Computed values

SevenNet-l3i5 (machine-learned potential) predicts that SrCaHfPbO6 in No. 216 (remark: without LO-TO splitting) has a highest Γ-point phonon frequency of 816 cm⁻¹.
GGA-PBEsol predicts that SrB6 in Pm-3m has a B0 of 152 GPa.